With r²SCAN ΔSCF, we obtain for an O atom (neighbours Ga at 1.82 Å (which has 4 O), Zn at 1.98 Å (5 O), Zn at 2.03 Å (4 O), In at 2.24 Å (6 O); 2.3 Å from the defect) at an O vacancy (charge +2; the missing O was bonded to 2 Ga and 2 Zn; nearest metals Ga at 2.1 Å, Zn at 2.2 Å, Zn at 2.3 Å, Ga at 2.3 Å and In at 3.4 Å) in amorphous InGaZnO4 (cooled at 3 K/ps) (remark: not checked against measurements; a learned potential made the glass; without the cell's charged background, about 0.2 eV higher per unit of positive charge) an O 1s core-level binding energy shift relative to the O average in the defect-free film of 0.03 eV.